Formula & Space group & Case & Theory & Remark & Result \\
\hline
Cu₂O(100) model of the Cu native oxide, with 5.6 bridging OH sites per nm² & - & reaction O-H* + TiCl4 → O-TiCl3* + HCl, cell footprint 1.43 nm², gas pressure set to 10 Pa & transition-state theory on rev-vdW-DF2//r2SCAN+rVV10 & not checked against measurements; other bonds change too; with estimated vibrations & k_B T² d ln k_des/dT for the gaseous product at 250 °C 0.46 eV; log10[k_des(product) (s⁻¹)] at 250 °C 11.1 \\
P at the Σ7 symmetric tilt GB with (321) boundary plane and [1̄11] rotation axis in fcc Ir & - & 1 solute atom per 0.83 nm² & RPBE & only its sign in r2SCAN was checked against measurements & effect of solute on work of separation, per solute atom, Rice-Wang (positive = cohesion-enhancing, negative = embrittling), without solute rearrangement to other surface sites -0.73 eV \\
gas-phase ion-pair formation e⁻ + HfEt(NMe2)2 → Hf(NMe2)2⁺ + C2H5⁻ + e⁻ & - & - & r2SCAN-D4//ωB97X-D3(BJ) & not checked against measurements & thermodynamic energy threshold E_thr at 0 K 8.79 eV \\
TaC & No. 225 & Ru at an interstitial site & RPBE on r2SCAN geometries & not checked against measurements & Ru defect formation energy (reference: elemental bulk Ru) 8.68 eV \\
a-InGaZnO (In:Ga:Zn = 1:1:4) & - & Zn atom (bonded to 4 O; 3.88 Å from the defect) at interstitial H (charge -1; as a hydroxyl; nearest metals In at 2.4 Å, Zn at 2.5 Å, In at 2.6 Å, Zn at 2.6 Å and Ga at 3.5 Å) & r2SCAN & such values missed their lab check; a learned potential made the glass; it may ionize in a larger cell; metals trap two of the electrons, and in HSE06 such forms are almost never as stable as charge +1 & ⁶⁷Zn NQCC (C_Q) 16.9 MHz; electric field gradient asymmetry parameter 0.56 \\
gaseous Si2H5(NiPr2)⁺ & - & doublet, cation of: (diisopropylamino)disilane & ωB97X-D3(BJ) & - & Hirshfeld charge q(CH₃) per group 0.11 e; Hirshfeld charge q(CH) per group 0.10 e; N Hirshfeld charge -0.01 e; Hirshfeld fragment charge q(SiH₂) 0.25 e; Hirshfeld fragment charge q(SiH₃) 0.14 e; Hirshfeld spin density on each CH₃ group 0.04 \\
reaction Mo(CH2CHCH2)Cp(CO)2* → Mo(CH2CHCH2)(CO)2* + (Cp)* on Mo(110) precovered with 1.7 CH2CHCH2 per nm² & - & 1.75 nm² of surface per periodic cell & harmonic transition-state theory on RPBE//rev-vdW-DF2 & an adsorbed state may be short-lived; a lower path may have been missed; only an estimate, as no saddle converged; may be too fast, as any rise to the separated fragments isn't counted; DFT didn't follow the whole path & log10 of the forward rate coefficient in s⁻¹ at 200 °C -13.5; log10 of the forward rate coefficient in s⁻¹ at 300 °C -8.6; log10 of the forward rate coefficient in s⁻¹ at 400 °C -5.2 \\
W(110) (clean surface) & - & ordered monolayer of the phosphonic acid C6H6F9O3P (R-PO(OH)2 → RPO3H* + ½ H2, R = 1H,1H,2H,2H-perfluorohexyl), 2.36 molecules/nm², 1 per cell & optB88-vdW on rev-vdW-DF2 geometries & this kind of calculation missed its lab check; such changes were mostly too negative; noisy by about 0.05 eV & change in work function after coating (Δφ) -1.67 eV \\
a-InGaZnO (In:Ga:Zn = 1:3:2) & - & O atom (bonded to 1 In and 2 Ga; 3.30 Å from the defect) at an O vacancy holding one H (charge +1; as H on metal; the missing O was bonded to 2 In, 1 Ga and 1 Zn; nearest metals Ga at 1.7 Å, In at 2.1 Å, In at 2.6 Å, Zn at 2.6 Å and Ga at 3.7 Å) & HSE06 on r2SCAN geometries & such values missed their lab check; a learned potential made the glass & C_Q(¹⁷O) 4.61 MHz \\
SiH₃F on the silicon-terminated (021) surface of C49-phase TiSi₂ (lattice parameters a < c < b) & - & - & rev-vdW-DF2 & - & shortest bond between an Si atom of the adsorbate and an Si atom of the surface 2.89 Å; shortest interfacial Si–Ti bond, adsorbate Si to surface Ti 3.15 Å; shortest interfacial H–Ti bond, adsorbate H to surface Ti 1.91 Å; adsorbate F–Si bond length 1.63 Å; d_max(Si-H) within the adsorbate 1.54 Å \\
monoclinic HfO₂ & - & substitutional P impurity at the Hf site, 1E20 defects/cm3 of charge -1, P relaxes away from the ideal site, no phonon scattering by carriers, direction-averaged & r2SCAN + T-matrix and Boltzmann transport & this method missed its lab check on dopants that give free carriers; the defect's scattering is probably a little low; the host's anharmonic force constants fit less well than usual & lattice thermal conductivity κ_L at 300 K including only the force-constant perturbation of the defect 10.7 W/m-K \\
Hf₂PbC & No. 194 & - & r2SCAN+SOC & not checked against measurements & Fermi surface area (both spin channels included) 21.5 Å⁻²; average carrier speed at the Fermi level 7.16 ×10⁵ m/s; electronic density of states at the Fermi energy, N(E_F) 0.371 states/(eV atom) \\
gaseous TaF5(NHMe2)⁺ & - & doublet, in loosely held pieces, cation of: (dimethylamine)pentafluorotantalum & ωB97X-D3(BJ) & - & Ta Hirshfeld charge 1.08 e; least positive Hirshfeld partial charge among the fluorine atoms -0.23 e; maximum F partial atomic charge (Hirshfeld) -0.18 e; Hirshfeld ρ_s(Ta) 0.00; Hirshfeld spin population ρ_spin of each F 0.00 \\
a-InGaZnO (In:Ga:Zn = 2:1:1) & - & O atom (bonded to 1 In, 1 Ga and 1 Zn; 2.86 Å from the defect) at an O vacancy (charge 0; the missing O was bonded to 1 In, 1 Ga and 1 Zn; nearest metals Zn at 1.5 Å, Ga at 1.7 Å, In at 2.1 Å, Ga at 2.9 Å and Zn at 3.5 Å) & r2SCAN & not checked against measurements; a learned potential made the glass; with the core hole its sign may differ & initial-state O 1s core-level shift (CLS) from the mean O binding energy in the defect-free film -0.40 eV; O 1s binding energy shift in the initial-state approximation, relative to the same atom without the defect 0.13 eV \\
low-density a-InGaZnO₄ (ρ = 5.24 g/cm³) & - & O atom (bonded to 2 In and 1 Ga; 3.46 Å from the defect) at an O vacancy (charge 0; the missing O was bonded to 2 In and 1 Zn; nearest metals In at 1.8 Å, Zn at 2.1 Å, In at 2.5 Å, Ga at 3.1 Å and Ga at 3.6 Å) & r2SCAN & such values missed their lab check; a learned potential made the glass & C_Q(¹⁷O) 5.05 MHz; electric field gradient asymmetry parameter 0.73 \\
β-Si3N4(0001) with 6.0 NH2 and 6.0 NH per nm² & - & etch step (*N)2(*NH)SiF + HF(g) + H2O(g) → (*N)2SiF2···*NH2 + H2O(g) (HF adding across the Si-N back bond (to *NH), with H2O as the proton's relay; biaxially strained by +4%), 1.62 nm² cell & r2SCAN+rVV10 & the saddle covers only part of the step; charges from the smooth valence density & transition-state Bader charge q of the reacting silicon atom 3.12 e; transition-state Bader charge q of the reacting nitrogen atom -1.89 e; transition-state Bader charge q of the reacting fluorine atom -0.82 e; transition-state Bader charge q of the reacting oxygen atom -1.28 e \\